First-principles data

| Crystal | Symmetry | System | Functional | Remark | Result |
|---|---|---|---|---|---|
| Sn₂RbKO₃ | R-3m | - | PBE | - | hole effective mass (harmonic mean over directions) 0.248 m_0; G_VRH 19.17 GPa; Hill Young's modulus EH 45.33 GPa; second-order elastic constant C11 72.53 GPa; second-order elastic constant C12 20.25 GPa; second-order elastic constant C13 4.16 GPa |
| ordered LaIn₀.₅Ga₀.₅O₃ | R-3 | - | LDA (VWN) | - | hole effective mass (harmonic mean over directions) 1.480 m_0 |
| SnCSi22 | P1 | - | GFN1-xTB (tight binding) | doubtful | hole effective mass (harmonic mean over directions) 0.459 m_0 |
| SnGe2SiO8 | Pm | - | PBE | - | hole effective mass (harmonic mean over directions) 1.428 m_0 |
| ordered Hg₀.₅Zn₀.₅SeO₄ | Pm | - | PBE+D3(BJ) | - | hole effective mass (harmonic mean over directions) 1.681 m_0 |
| Ba2ZrHfO6 | P4/mmm | - | PBEsol | doubtful | hole effective mass (harmonic mean over directions) 1.210 m_0 |
| BaSrZr2O6 | Amm2 | - | mBJ | doubtful | hole effective mass (harmonic mean over directions) 1.619 m_0 |
| ZnCd₄MgSe₅S | Pm | - | BLYP | - | hole effective mass (harmonic mean over directions) 0.290 m_0 |
| ordered Na₀.₇₅Li₀.₂₅NbO₃ | R3 | - | PBEsol | doubtful | hole effective mass (harmonic mean over directions) 3.327 m_0 |
| SnGe2Si9 | Cm | - | PBEsol | - | hole effective mass (harmonic mean over directions) 0.174 m_0; G_VRH 55.01 GPa; Hill Young's modulus EH 135.2 GPa; max. Γ phonon freq. (computed cell) 477.3 cm⁻¹; ΔH_mix relative to GeSi₃ (R3m) and SnSi₃ (R3m) -0.192 meV atom⁻¹; Hill-averaged Poisson ratio 0.229 |
| gamma-InSe | R3m | two-dimensional structure, 2 layers | LDA (VWN) | - | hole effective mass (harmonic mean over directions) 1.778 m_0 |
| AlIn₂P₂As | Cm | - | revPBE+D3(BJ) | - | hole effective mass (harmonic mean over directions) 0.188 m_0 |
| HfSSe | C2/m | sheet, 3 layers | GLLB-SC | - | hole effective mass (harmonic mean over directions) 0.226 m_0 |
| ZrZnO₃ | C2/m | - | r²SCAN+D3(BJ) | - | hole effective mass (harmonic mean over directions) 0.917 m_0 |
| Mg3ZnCdO5 | P2/m | - | PBE | doubtful | hole effective mass (harmonic mean over directions) 1.162 m_0 |
| RuLaSr₂O₆ | R-3 | - | optB88-vdW | doubtful: the gap is so narrow that the bands may be inverted | hole effective mass (harmonic mean over directions) 3.850 m_0 |
| MoSeTe | P-3m1 | two-dimensional structure, 1 layer | RPBE | - | hole effective mass (harmonic mean over directions) 0.842 m_0 |
| Cs4BiNbBr9Cl3 | Cm | - | PBE | - | hole effective mass (harmonic mean over directions) 2.442 m_0; ΔH_mix relative to Cs₄BiNbBr₁₂ (R-3m) and Cs₄BiNbCl₁₂ (R-3m) 4.201 meV atom⁻¹ |
| ZnSnSSe | R3m | - | rVV10 | - | hole effective mass (harmonic mean over directions) 0.391 m_0 |
| TiCu₂MgO₄ | C2/m | - | PBE | doubtful | hole effective mass (harmonic mean over directions) 1.163 m_0 |
| TaRhO₄ | I4₁md | - | mBJ | - | hole effective mass (harmonic mean over directions) 1.842 m_0 |
| SnPbI₆ | R3 | - | PBE+D3 | - | hole effective mass (harmonic mean over directions) 1.086 m_0; G_VRH 5.16 GPa; Hill Young's modulus EH 13.44 GPa; second-order elastic constant C11 19.25 GPa; second-order elastic constant C12 7.55 GPa |
| ordered Sc₀.₄In₀.₂Al₀.₂Ga₀.₂N | C2/m | - | PBE | - | hole effective mass (harmonic mean over directions) 0.685 m_0 |
| Zn2SeTe | P3m1 | - | LDA | - | hole effective mass (harmonic mean over directions) 0.204 m_0; G_VRH 27.08 GPa; Hill Young's modulus EH 70.83 GPa; second-order elastic constant C11 99.07 GPa; second-order elastic constant C12 45.27 GPa |